DFT results

Calculations on iron cobalt germanide (Fe₃Co₄Ge) (P4/mmm, No. 123) (at 8 GPa) with vdW-DF2 yield a net magnetic moment of 1.79 μB per atom.
With r²SCAN, we obtain for AlMo₇ intermetallic (P4/mmm, No. 123) (remark: without LO-TO splitting) a highest zone-center phonon frequency of 325 cm⁻¹.
Calculations on Ca4Cl3FAt4 (I-42m) with rVV10 yield a mean electron effective mass of 0.23 electron masses.
With HSE, we obtain for Sc2O2S (C2/c) a calculated smallest direct gap of 3.762 eV.
Calculations on Ta₁₀SiGe (C2/m, No. 12) with HSE12s yield a volume of 17.4 Å³ per atom.
With GGA-PBEsol, we obtain for TiS (titanium monosulfide) (P6̄m2, No. 187) (+2.25% shear strain between [1-100] and [0001]) (remark: without LO-TO splitting) a highest zone-center phonon frequency of 397 cm⁻¹.
With HSE06+D3(BJ), we obtain for PtSSe (C2/m, No. 12) (-1.2% biaxial strain in the (100) plane) a calculated band gap of 0.83 eV.
With BEEF-vdW, we obtain for CsKPdCl4 (Pmmm) (-1.5% biaxial strain in the (001) plane) an energy relative to the unstrained cell of 1.673 meV/atom and a mean in-plane stress, positive in tension of -0.410 GPa.
Calculations on InGa₄P₂As₃ (R3m, No. 160) (-1.2% biaxial strain in the (0001) plane) with MACE-MPA-0 (machine-learned potential) (remark: without LO-TO splitting) yield a highest zone-center phonon frequency of 356 cm⁻¹.
With MS-B86bl, we obtain for AuCu₂AsTe₄ (I4̄2m, No. 121) a density of states within about 0.2 eV of the Fermi level of 0.312 states/eV per atom.
Calculations on scandium hafnium oxide (Sc₂HfO) (Cmmm, No. 65) with SevenNet-0 (machine-learned potential) yield a bulk modulus of 130 GPa.
With r²SCAN, we obtain for palladium silicide (Pd₅Si) (R32, No. 155) (remark: without LO-TO splitting) a highest zone-center phonon frequency of 239 cm⁻¹.
With DFT-LDA, we obtain for TiSi4C5 (R3m) a hole mass (harmonic mean over directions) of 0.763 m_e.
With r²SCAN, we obtain for lutetium bismuth oxide (LuBiO₃) (R3̄, No. 148) (at 2 GPa) (remark: without LO-TO splitting) a highest zone-center phonon frequency of 578 cm⁻¹.
With GGA-PBEsol, we obtain for CoPtCu intermetallic (Imm2, No. 44) a formation energy of -0.02 eV per atom.
With vdW-DF3-opt1, we obtain for Ca2AuSb (P4/mmm) a formation energy of -0.92 eV per atom.
With r2SCAN+rVV10, we obtain for magnesium tantalum oxide (Mg₅TaO₆) (C2/m, No. 12) (remark: doubtful: a missing or small moment may come from starting with too little spin, or none) a density of states within about 0.4 eV of the Fermi level of 0.408 states/eV per atom.
With GGA-PBEsol, we obtain for calcium tin selenide (Ca₃SnSe₄) (Pm3̄m, No. 221) a density of 4.472 g/cm³, a mean distance to the nearest neighbour of 2.953 Å, a lattice constant a of 5.906 Å, a mean distance from Sn to its 6 nearest neighbours of 2.953 Å and a mean distance from Ca to its 6 nearest neighbours of 2.953 Å.
Calculations on PtCu3 (R-3m) with DFT-LDA yield a density of states within about 0.2 eV of the Fermi level of 0.339 states/eV per atom and a mean Fermi velocity of 8.578 10⁵ m/s.
With r²SCAN, we obtain for MnFe2Ga3 (Cmmm) a volume of 13.2 Å³ per atom.
With PET-OMAD-S (machine-learned potential), we obtain for AlNbO₄ (aluminum niobate) (P2₁2₁2, No. 18) a bulk modulus of 205 GPa.
With r²SCAN, we obtain for magnesium cadmium mercury telluride (MgCd₂Hg₂Te₅) (R3m, No. 160) (+1% biaxial strain in the (0001) plane) a strain normal to the (0001) plane of -0.802 %.
Calculations on Ti₃Ru intermetallic (Fm3̄m, No. 225) with r2SCAN-L (remark: doubtful: the cells may be in different spin or electronic states, so their differences needn't come from the stated change) yield a formation energy of -0.26 eV per atom.
Calculations on Si₄C₃Ge (I4̄2m, No. 121) (+1.6% uniaxial strain along [001], other dimensions held) with PET-OMAD-S (machine-learned potential) yield an energy relative to the unstrained cell of 2.663 meV/atom and a uniaxial stress, positive in tension of 4.268 GPa.